Calculations on AlB2-type NbB₂ in P6/mmm with PBEsol yield a θD from the mean sound velocity of 885.4 K. In experiments on NbB2 (P6/mmm), the Debye temperature is 617 K (calorimetric, low-temperature heat capacity).